amorphous InGaZnO4 (cooled at 270 K/ps), O atom (neighbours Zn at 1.97 Å (which has 4 O), In at 2.07 Å (5 O), Zn at 2.07 Å (4 O), In at 2.20 Å (5 O)), defect-free, quenched sample 5
functional: HSE06 ΔSCF on r2SCAN geometries
remark: not checked against measurements; a learned potential made the glass
O 1s core-level shift (CLS) from the mean O binding energy in the pristine film: 0.55 eV

amorphous Hf0.5Zr0.5O2 on amorphous SiO2, O atom (bonded to 1 Si at 1.67 Å and 2 Zr at 2.18 Å; 0.6 Å into the amorphous Hf0.5Zr0.5O2 from the interface) in a stack
functional: HSE06 ΔSCF
remark: atoms' shifts narrowly missed their lab check; one small model of the interface
EB − ⟨EB⟩ for O 1s (average taken inside the amorphous Hf0.5Zr0.5O2): 1.35 eV

clean (0001) surface of ruthenium, O atom (bonded to H and C, and to Ru of the surface; donating an H bond to O) of intact adsorbed hexafluoroacetylacetone (enol), coverage = 0.99/nm2
functional: r2SCAN ΔSCF on r2SCAN+rVV10 geometries
remark: not checked against measurements
core-level O 1s binding-energy shift (relative to O bonded to H and C in gaseous Hhfac, after adding the adsorbate-free surface's work function): -3.04 eV
initial-state part of the O 1s shift (relative to O bonded to H and C in gaseous Hhfac, after adding the adsorbate-free surface's work function): -0.14 eV
final-state (screening) part of the O 1s shift (relative to O bonded to H and C in gaseous Hhfac, after adding the adsorbate-free surface's work function): -2.90 eV

a-HfO2/a-In3GaZn2O8 stack, O atom (bonded to 1 Zn at 1.96 Å and 3 In at 2.12 to 2.37 Å; 6.4 Å into the amorphous In3GaZn2O8 from the interface) in a stack
functional: HSE06 ΔSCF
remark: atoms' shifts narrowly missed their lab check; one small model of the interface
EB − ⟨EB⟩ for O 1s (average taken inside the amorphous In3GaZn2O8): -0.08 eV

a-Al2O3/a-InGaZn4O7 stack, O atom (bonded to 2 Al at 1.75 to 1.78 Å and 1 Zn at 1.97 Å; 0.2 Å into the amorphous InGaZn4O7 from the interface) in a stack
functional: PBEsol ΔSCF on HSE06 geometries
remark: atoms' shifts narrowly missed their lab check; one small model of the interface
EB − ⟨EB⟩ for O 1s (average taken inside the amorphous InGaZn4O7): 0.35 eV
initial-state contribution to the O 1s core-level shift relative to the mean line inside the amorphous InGaZn4O7: -0.74 eV
final-state part of the O 1s CLS (vs. a-InGaZn4O7 interior mean): 1.09 eV

Ir(111)-(2×2)-O (θ = 1/4, fcc sites), O atom (in OH; bonded to H, and to Ir of the surface) of reacted EtCOOH (split into C3H5O (on Ir and O) and OH (on Ir)), coverage = 0.98/nm2
functional: r2SCAN ΔSCF on r2SCAN+rVV10 geometries
remark: not checked against measurements; other products may be lower
core-level O 1s binding-energy shift (relative to O bonded to H and C in gaseous EtCOOH, after adding the adsorbate-free surface's work function): -4.71 eV
initial-state part of the O 1s shift (relative to O bonded to H and C in gaseous EtCOOH, after adding the adsorbate-free surface's work function): -0.51 eV
final-state (screening) part of the O 1s shift (relative to O bonded to H and C in gaseous EtCOOH, after adding the adsorbate-free surface's work function): -4.20 eV

W(110)/a-Al2O3/W(110), O atom (bonded to 2 Al at 1.81 Å and 1 W at 2.12 Å; 2.1 Å into the amorphous Al2O3 from the electrode's outer plane) in a stack
functional: PBEsol ΔSCF on r2SCAN geometries
remark: atoms' shifts narrowly missed their lab check; one small model of the interface; the stack has a lower, rebuilt form; the shift's zero is unsure by a few tenths of an eV
O 1s CLS vs. mean BE in a-Al2O3 at 3–5.5 Å from the metal: -1.36 eV
O 1s binding energy shift due to initial-state effects, relative to the mean over O atoms in the amorphous Al2O3 lying 3 to 5.5 Å from the metal: -0.27 eV
final-state term of ΔEB(O 1s) relative to the mean line 3–5.5 Å from the metal in a-Al2O3: -1.09 eV

alpha-quartz SiO2 (P3_221, No. 154), O self-interstitial, charge -2, atom: O with 2 Si at 1.67 to 1.75 Å, part of the defect
functional: PBEsol ΔSCF on r2SCAN geometries
remark: such values missed their lab check
O 1s core-electron binding energy shift (ΔCEBE) relative to the pristine lattice: -4.40 eV

a-SiO2/a-InGaZnO4 stack, O atom (bonded to 1 H at 0.98 Å, 1 Zn at 2.09 Å and 2 In at 2.23 to 2.26 Å; bonded to the added H; 2.5 Å into the amorphous InGaZnO4 from the interface) at a Ga vacancy with added H (charge -2; 2.9 Å into the amorphous InGaZnO4 from the interface) in a stack
functional: r2SCAN ΔSCF on HSE06 geometries
remark: atoms' shifts narrowly missed their lab check; one small model of the interface; includes a wider rearrangement of the stack
ΔEB(O 1s) referenced to the average line position inside the a-InGaZnO4 layer without the defect: 0.53 eV

baddeleyite-type HfO2, complex of the Hf vacancy and an interstitial H atom, charge -3, atom: O with 1 H at 0.99 Å and 2 Hf at 2.07 to 2.15 Å, 1.0 Å from the defect
functional: HSE06 ΔSCF on r2SCAN geometries
remark: such values missed their lab check
O 1s XPS chemical shift vs. the equivalent site in the defect-free crystal: 0.49 eV
O 1s core-level binding energy shift relative to the average over O sites in the perfect crystal: 0.23 eV

non-crystalline In–Ga–Zn oxide with [In]:[Ga]:[Zn] = 1:1:2, O atom (neighbours Ga at 1.84 Å (which has 4 O), Zn at 2.01 Å (3 O), Zn at 2.10 Å (4 O), In at 2.21 Å (6 O); 3.74 Å from the defect) at an O vacancy (charge +2; the missing O was bonded to 3 In and 1 Zn; nearest metals In at 2.1 Å, In at 2.2 Å, Zn at 2.4 Å, In at 2.8 Å and Zn at 3.5 Å)
functional: r2SCAN ΔSCF
remark: not checked against measurements; a learned potential made the glass; includes a lasting rearrangement of the glass; without the cell's charged background, about 0.2 eV higher per unit of positive charge
O 1s core-level shift (CLS) from the mean O binding energy in the pristine film: -0.03 eV

SiO2 on Si(001) under 1.5% biaxial tension, O atom (bonded to 2 Si at 1.63 to 1.64 Å with an angle of 133°; 2.5 Å from the defect's centre; 2.8 Å into the amorphous SiO2 from the interface) at an O vacancy (charge 0; 2.6 Å into the amorphous SiO2 from the interface) in a stack
functional: r2SCAN ΔSCF on HSE06 geometries
remark: atoms' shifts narrowly missed their lab check; one small model of the interface
XPS binding-energy shift of O 1s from the same atom's defect-free value: -0.33 eV

zinc-blende Si0.5Ge0.5, complex of a P dopant on a Ge site and an interstitial O atom, an ordered alloy, charge +1, atom: O with 1 Si at 1.60 Å and 1 Ge at 1.81 Å, part of the defect
functional: r2SCAN ΔSCF
remark: such values missed their lab check; one k-point can split like atoms by about 0.3 eV
O 1s core-level shift with respect to the oxygen interstitial in the 0 charge state: 0.46 eV
O 1s initial-state CLS vs. O_i (q = 0): 0.47 eV
final-state screening term in ΔEB(O 1s) relative to O_i(q = 0): -0.01 eV

non-crystalline In–Ga–Zn oxide with [In]:[Ga]:[Zn] = 2:2:1, O atom (neighbours Ga at 1.88 Å (which has 4 O), Ga at 1.90 Å (4 O), In at 2.12 Å (6 O)), non-defective cell, melt-quench realization 7
functional: r2SCAN ΔSCF
remark: not checked against measurements; a learned potential made the glass
O 1s core-level shift (CLS) from the mean O binding energy in the pristine film: 0.59 eV

GeO2 on Ge(001), O atom (bonded to 1 H at 0.96 Å and 1 Ge at 1.74 Å with an angle of 116°; 4.9 Å into the amorphous GeO2 from the interface) in a stack
functional: PBEsol ΔSCF on HSE06 geometries
remark: atoms' shifts narrowly missed their lab check; one small model of the interface
EB − ⟨EB⟩ for O 1s (average taken inside the amorphous GeO2): 0.47 eV
initial-state contribution to the O 1s core-level shift relative to the mean line inside the amorphous GeO2: -0.28 eV
final-state part of the O 1s CLS (vs. a-GeO2 interior mean): 0.75 eV

non-crystalline In–Ga–Zn oxide with [In]:[Ga]:[Zn] = 2:1:2, O atom (neighbours Ga at 1.82 Å (which has 4 O), Ga at 1.85 Å (5 O), Zn at 2.10 Å (5 O); 3.34 Å from the defect) at an O vacancy holding one H (charge +1; as H on metal; the missing O was bonded to 2 In and 2 Zn; nearest metals In at 2.1 Å, In at 2.3 Å, Zn at 2.5 Å, Zn at 3.1 Å and In at 3.7 Å)
functional: r2SCAN ΔSCF
remark: not checked against measurements; a learned potential made the glass; without the cell's charged background, about 0.2 eV higher per unit of positive charge
O 1s core-level shift (CLS) from the mean O binding energy in the pristine film: -0.17 eV

quartz-type GeO2, Al dopant on a Ge site, charge -1, atom: O with 1 Ge at 1.71 Å and 1 Al at 1.75 Å, 1.8 Å from the defect
functional: HSE06 ΔSCF on r2SCAN geometries
remark: such values missed their lab check
O 1s core-electron binding energy shift (ΔCEBE) relative to the pristine lattice: -1.72 eV

non-crystalline In–Ga–Zn oxide with [In]:[Ga]:[Zn] = 2:1:1, O atom (neighbours In at 2.17 Å (which has 6 O), In at 2.18 Å (5 O), In at 2.19 Å (5 O), In at 2.24 Å (6 O)), non-defective cell, melt-quench realization 3
functional: r2SCAN ΔSCF
remark: not checked against measurements; a learned potential made the glass
O 1s core-level shift (CLS) from the mean O binding energy in the pristine film: -0.40 eV

4H-SiC, interstitial O atom, 4H polytype, charge 0, on the C site with 4 Si at 1.88 to 1.90 Å, atom: O with 1 C at 1.41 Å and 2 Si at 1.59 to 2.00 Å, part of the defect
functional: PBEsol ΔSCF on r2SCAN geometries
remark: such values missed their lab check
ΔEB(O 1s) relative to O_C (q = +2): -2.01 eV

diamond-cubic Ge (Fd-3m, No. 227), complex of substitutional C and an interstitial O atom, at the measured lattice, charge 0, atom: O with 2 Ge at 1.77 to 1.80 Å, part of the defect
functional: PBEsol ΔSCF on r2SCAN geometries
remark: such values missed their lab check; one k-point can split like atoms by about 0.3 eV
O 1s core-level shift with respect to the oxygen interstitial in the 0 charge state: 0.09 eV

non-crystalline In–Ga–Zn oxide with [In]:[Ga]:[Zn] = 4:1:1, O atom (of a hydroxyl; neighbours In at 2.17 Å (which has 5 O), In at 2.24 Å (6 O), In at 2.33 Å (6 O); H at 0.977 Å; 0.98 Å from the defect) at interstitial H (charge +1; as a hydroxyl; nearest metals In at 2.5 Å, In at 2.6 Å, In at 2.8 Å, Ga at 3.1 Å and In at 3.1 Å)
functional: LAK ΔSCF on r2SCAN geometries
remark: a learned potential made the glass; without the cell's charged background, about 0.2 eV higher per unit of positive charge
O 1s core-level shift (CLS) from the mean O binding energy in the pristine film: 2.12 eV

bixbyite In2O3 (Ia-3, No. 206), complex of a Zn dopant on an In site and an interstitial H atom, charge 0, on the In site with 6 O at 2.13 to 2.23 Å, atom: O with 1 H at 1.01 Å, 3 In at 2.22 to 2.50 Å, 1 Zn at 2.38 Å and 1 O at 2.61 Å, 1.0 Å from the defect
functional: PBEsol ΔSCF on r2SCAN geometries
remark: such values missed their lab check
O 1s core-electron binding energy shift (ΔCEBE) relative to the pristine lattice: 1.11 eV

fluorinated wurtzite ZnO(0001), with 5.6 bridging F per nm², surface O atom (bonded to 4 Zn; 1.7 Å below the surface's top heavy atom; one of 6 alike)
functional: HSE06 ΔSCF on r2SCAN+rVV10 geometries
remark: its lab check passed, but had no case like this; the slab has an unscreened polarization field; the slab's own field lowers the top's lines by roughly 0.2 eV against the substrate's
oxygen 1s core-electron binding energy shift (ΔCEBE) from the same level in the substrate: 0.06 eV

bare W(110), O atom (in C8H10O2Ru; bonded to C, and to 2 W of the surface) of reacted tricarbonyl(2,3-dimethylbutadiene)ruthenium (split into C8H10O2Ru (on W) and CO (on W)), coverage 0.88 per nm²
functional: PBEsol ΔSCF on r2SCAN+rVV10 geometries
remark: not checked against measurements; other products may be lower
O 1s CLS after adding the surface's pre-adsorption work function (ref. O bonded to C in Ru(dmbd)(CO)3 gas): -2.78 eV

non-crystalline In–Ga–Zn oxide with [In]:[Ga]:[Zn] = 5:1:3, O atom (neighbours Ga at 1.85 Å (which has 4 O), Zn at 1.97 Å (4 O), In at 2.24 Å (6 O), Zn at 2.47 Å (4 O)), non-defective cell, melt-quench realization 2
functional: HSE06 ΔSCF on r2SCAN geometries
remark: not checked against measurements; a learned potential made the glass
O 1s core-level shift (CLS) from the mean O binding energy in the pristine film: 0.46 eV

amorphous Ga2O3, O atom (of a hydroxyl; neighbours Ga at 2.00 Å (which has 6 O), Ga at 2.00 Å (5 O), Ga at 2.32 Å (5 O); H at 1.006 Å; 1.01 Å from the defect) at interstitial H (charge +1; as a hydroxyl; nearest metals Ga at 2.4 Å, Ga at 2.5 Å, Ga at 2.6 Å, Ga at 2.6 Å and Ga at 2.7 Å)
functional: LAK ΔSCF on r2SCAN geometries
remark: a learned potential made the glass; without the cell's charged background, about 0.2 eV higher per unit of positive charge
O 1s core-level shift (CLS) from the mean O binding energy in the pristine film: 1.20 eV

corundum (Al2O3), P dopant on an Al site, charge -2, atom: O with 3 Al at 1.83 to 1.92 Å and 1 P at 1.94 Å, 1.9 Å from the defect
functional: r2SCAN ΔSCF
remark: such values missed their lab check
O 1s core-electron binding energy shift (ΔCEBE) relative to the pristine lattice: -1.24 eV
O 1s initial-state CLS vs. defect-free bulk: -0.64 eV
screening contribution to the O 1s binding-energy shift with respect to the pristine crystal: -0.60 eV

clean (110) surface of molybdenum, O atom (bonded to Mo, and to 3 Mo of the surface) of intact adsorbed MoO2Cl2, coverage = 0.89/nm2
functional: PBEsol ΔSCF on r2SCAN+rVV10 geometries
remark: not checked against measurements; partly dissociated, with a bond stretched by over 18%; at best metastable, as a reacted form is lower
O 1s BE shift (after adding the work function of the surface without adsorbates, reference: O attached to Mo in MoO2Cl2 vapor): -2.62 eV

amorphous indium-gallium oxide (1:2 In:Ga), O atom (neighbours Ga at 1.81 Å (which has 4 O), Ga at 1.91 Å (4 O), In at 2.14 Å (5 O); 2.56 Å from the defect) at an O vacancy holding one H (charge +1; as H on metal; the missing O was bonded to 1 In and 2 Ga; nearest metals Ga at 1.9 Å, Ga at 2.0 Å, In at 2.3 Å, In at 3.3 Å and Ga at 3.5 Å)
functional: LAK ΔSCF on r2SCAN geometries
remark: not checked against measurements; a learned potential made the glass; without the cell's charged background, about 0.2 eV higher per unit of positive charge
O 1s core-level shift (CLS) from the mean O binding energy in the pristine film: 0.34 eV

SiO2 on strained Si0.75Ge0.25(001) lattice-matched in plane to Si, O atom (bonded to 2 Si at 1.61 to 1.62 Å with an angle of 157°; 4.7 Å into the amorphous SiO2 from the interface) in a stack
functional: HSE06 ΔSCF
remark: atoms' shifts narrowly missed their lab check; one small model of the interface; the alloy is an ordered stand-in
EB − ⟨EB⟩ for O 1s (average taken inside the amorphous SiO2): 0.14 eV

clean monoclinic ZrO2(-111) slab, O atom (bonded to H and C, and to Zr of the surface; donating an H bond to O) of intact adsorbed hexafluoroacetylacetone (enol), coverage = 0.75/nm2
functional: r2SCAN ΔSCF on r2SCAN+rVV10 geometries
remark: not checked against measurements; at best metastable, as a reacted form is lower
core-level O 1s binding-energy shift (relative to O bonded to H and C in gaseous Hhfac): -2.06 eV
initial-state part of the O 1s shift (relative to O bonded to H and C in gaseous Hhfac): -0.73 eV
final-state (screening) part of the O 1s shift (relative to O bonded to H and C in gaseous Hhfac): -1.33 eV

a-HfO2/a-Al2O3 stack, O atom (bonded to 1 Al at 1.77 Å and 2 Hf at 2.03 to 2.17 Å; 0.2 Å into the amorphous Al2O3 from the interface) in a stack
functional: HSE06 ΔSCF
remark: atoms' shifts narrowly missed their lab check; one small model of the interface; the band offset between the layers probably has the wrong sign
EB − ⟨EB⟩ for O 1s (average taken inside the amorphous HfO2): 0.13 eV